Computed values

Be2MgSrH8 (P-3, #147) was studied in r2SCAN+rVV10, where its E_f equals -0.36 eV per atom.

OsCaNa2H6 (R-3, #148) was studied in r2SCAN meta-GGA, where its E_f equals -0.37 eV per atom.

PdNiMg2Sb2 (R3m, #160) was studied in r2SCAN+rVV10, where its E_f equals -0.54 eV per atom.

AgI2Br2 (R-3m, #166) was studied in vdW-DF3-opt2, where its E_f equals -0.13 eV per atom.

Within r2SCAN+rVV10, KBa3SrBi3 (P6322) is found to have an E_f of -1.05 eV per atom.

B2 CoFe (Pm-3m, #221) was studied in r2SCAN meta-GGA, where its E_f equals -0.22 eV per atom.

CuBe2AlB2 (P-4m2) was studied in r2SCAN meta-GGA, where its E_f equals 0.09 eV per atom.

Ga8CoNb2 (P4/mmm, #123) was studied in DFT-LDA, where its E_f equals -0.24 eV per atom.